Y4ON3 (R-3m) / r²SCAN+rVV10 / magnetic moment per atom 0.00 μB per atom
CsLuO$_{2}$ (#166) / r2SCAN / average volume per atom 17.7 A^3/atom
K4SeS (P4/mmm) / DD-RSH-CAM / calculated DD-RSH-CAM band gap 4.54 eV
SrCaSeS (R3m), (10-14) surface / r²SCAN+rVV10 / specific surface energy 0.55 J/m²
ScNiSi$_{2}$ (#63) / r²SCAN+rVV10 / magnetic moment per atom 0.00 μB per atom
AsP (Pnnm), interstitial H / a hydrogen-like model (on r²SCAN+rVV10's band mass) (remark: a hydrogen-like estimate) / donor energy level below the bottom of the conduction band 0.07 eV / ionization energy of the deepest defect level, measured from the nearer band edge 0.07 eV
Pb$_{2}$NiF$_{6}$ (#147) / r²SCAN+U+rVV10 (remark: the magnetic order is undecided) / maximum atomic magnetic moment μ$_{max}$ 1.75 Bohr magnetons / J$_{s}$ 0.20 T / energetic preference for ferromagnetism over the lowest-lying alternative ordering 0.0 meV per magnetic atom
HgCd3Te4 (P-43m) / r²SCAN+rVV10 / elongation ratio of the Wulff shape 1 / flatness of the equilibrium crystal shape 1 / average surface energy of the equilibrium crystal shape 0.34 J/m² / formation energy of a 5 nm nanoparticle -0.330 eV/atom / equilibrium crystal shape (ECS) sphericity Ψ 0.94
Hf$_{2}$In (#194) / r2SCAN / average volume per atom 22.6 A^3/atom
SmRh$_{2}$Ge$_{2}$ (#129), (1 0 0)-oriented surface / r2SCAN / specific surface energy 1.38 J/m²
LaTaO4 (C2/c) / r2SCAN / volumetric mass density 7.69 g/cc / formation energy ΔE$_{cp}$ relative to the most competing phases -50 meV/atom / cohesion energy 7.39 eV/atom
BaZn$_{3}$O$_{4}$ (#11) / HSEsol / magnetic moment per atom 0.00 μB per atom
W$_{4}$CoIr$_{3}$ (#25) / r2SCAN / K$_{0}$ 322 GPa
NaTlAgMgSbSe$_{4}$ (#160) / r²SCAN+rVV10 / formation energy per atom -0.71 eV/atom
Li$_{7}$BiS$_{2}$ (#62) / r²SCAN+rVV10 / formation energy per atom -1.14 eV/atom
Tl$_{2}$HgCdInTa$_{3}$O$_{14}$ (#15) / r²SCAN+rVV10 / magnetic moment per atom 0.00 μB per atom